Calculated properties

zircon-type ScVO4, palladium at the vanadium position, 1-in-8 replacement | r²SCAN | net spin moment of the cell 1 μB | largest spin moment on one atom 0.307 μB